Computed values

tetragonal F4KNaO2W (space group P4/nmm)
functional: r2SCAN meta-GGA
D_calc: 3.98 g/cm3

orthorhombic O5PW (space group Pna21)
functional: r2SCAN+U
number of 5d electrons per tungsten atom in filled states: 3.2
occupied W 5d band center relative to the valence band maximum: -5.45 eV
number of 3p electrons per phosphorus atom in filled states: 1.0
occupied P 3p band center relative to the valence band maximum: -7.19 eV
number of 2p electrons per oxygen atom in filled states: 5.0
occupied O 2p band center relative to the valence band maximum: -4.88 eV